Computed values

Q: What does HSE06 at r²SCAN's lattice give for the beryllium-hydrogen pair (Be(Ga)–Hᵢ) in CuAu-I ordered In₀.₅Ga₀.₅As (In and Ga in alternate (001) planes (the real alloy is mostly random), charge 0, Cs symmetry) (remark: the cell may be too small)?
A: The bond length H-As (at the defect, 64-site cell, one k-point) is 1.529 Å and the bond length Be-H (at the defect, 64-site cell, one k-point) is 1.913 Å.

Task: estimate the HSE06 at r²SCAN's lattice result for the vacancy-hydrogen pair (V(Ga)–Hᵢ) in zinc-blende gallium(III) arsenide (F-43m, no. 216) (charge -2, C3v symmetry).
Answer: bond length H-As (at the defect, 64-site cell, one k-point) 1.512 Å